Computed values

- non-crystalline In-Ga oxide of metal composition In:Ga = 3:1, In atom (bonded to 6 O; 2.49 Å from the defect) at interstitial H (charge +1; as a hydroxyl; nearest metals Ga at 2.5 Å, In at 2.5 Å, In at 2.6 Å, In at 2.6 Å and In at 3.1 Å): HSE06 on r2SCAN geometries (remark: such values missed their lab check, which had only other elements; a learned potential made the glass) quadrupole coupling C_Q of ¹¹⁵In -280 MHz